First-principles data

[r2SCAN] InFeMg3N4 in P2/m, No. 10: formation energy per atom = -0.55 eV/atom
[r2SCAN] CrGe3 in Pmma, No. 51: formation energy per atom = 0.07 eV/atom
[r2SCAN] Ir2ScAgO6 in Pnma, No. 62: formation energy per atom = -1.40 eV/atom
[r2SCAN] TaRe2Al in Fm-3m: formation energy per atom = -0.29 eV/atom
[r2SCAN] Ti4CN3 in R-3m: formation energy per atom = -1.72 eV/atom
[r2SCAN] PdB in C2/m, No. 12: formation energy per atom = 0.02 eV/atom
[r2SCAN+rVV10] WZrSe4 in P312, No. 149: formation energy per atom = -1.08 eV/atom
[r2SCAN] alpha-alane (AlH3): formation energy per atom = -0.07 eV/atom; vs experiment: formation enthalpy -11 kJ/mol
[r2SCAN+rVV10] AuO in P21/c, no spin: formation energy per atom = -0.12 eV/atom
[r2SCAN] Ti3BO in Cmcm: formation energy per atom = -1.44 eV/atom
[r2SCAN+U+rVV10] MnFeO2(OH) in Pbca: formation energy per atom = -1.63 eV/atom
[PBEsol] VTi3Li2N6 in C2/m, No. 12: formation energy per atom = -1.39 eV/atom